PET-MAD-S 1.6+D3(BJ) (machine-learned potential) predicts that I3ClF12 (Cm) has an enthalpy of formation of -1.31 eV atom⁻¹.

PBEsol predicts that tetragonal HfO2(100) surface (film thickness 7.2 Å) (remark: doubtful: it includes the strain energy of another functional's geometry) has a surface formation energy of 1.15 J/m^2.

LDA gives an isolated sheet of Ge2SbAlS5 (P3m1) (2 monolayers) (remark: doubtful) a WF of 4.49 eV.

PBE predicts that a neutral interstitial H atom in Ta2NbN3 (Pmc2_1) (24 atoms per supercell, pure elements as reference) has a defect formation enthalpy ΔHf of 0.85 eV.

optB88-vdW predicts that the (11-20) surface of SnSiGe2 (P3m1) (6.1 Å film, hydrogen-capped) has an electron affinity χ of 3.22 eV.

PBE+rVV10L gives tetragonal MoGe2(001) surface (film thickness 16.4 Å) (remark: doubtful: it includes the strain energy of another functional's geometry) a surface formation energy of 1.70 J/m^2.

HSE06@PBE gives β-Ge3N4(0001) surface (film thickness 6.2 Å) an electron affinity χ of 4.83 eV.

PBE+D3(BJ) predicts that an isolated sheet of MnS2 (P-1) (layer count 1) has an electron affinity χ of 5.08 eV.

PBE gives LaRhSi3 (I4mm) a density of electronic states g(E) within roughly 0.2 eV on either side of the Fermi level of 0.337 states/eV per atom.

LDA gives GaAlAs2(010) surface (Cm) (film thickness 10.0 Å) a valence band maximum below the vacuum level of 5.34 eV.

PBEsol+U gives an In-on-Cd substitution (site 2 of 2) in Cd2MnS3 (P3m1) (25% In-doped) (remark: not the ground state; doubtful: the moment doesn't fit the electron count, so bands are partly filled on this k-mesh) a net spin magnetisation per cell of 9.939 Bohr magnetons and a largest local magnetic moment (spin contribution) of 4.553 Bohr magnetons.

PBEsol predicts that Zn substituting for Co in HfCo2 (Fd-3m) (1 in 16) has a density of electronic states g(E) within roughly 0.4 eV on either side of the Fermi level of 1.230 states/eV per atom, a spin polarization around the Fermi energy of -18.49 % and a largest local magnetic moment (spin contribution) of 0.507 Bohr magnetons.